DFT results

Formula	Symmetry	System	Method	Computed band gap E_g [eV]
ordered W0.8Mo0.2	No. 69	(010) surface, 9.0 Å thick	r2SCAN meta-GGA	0.00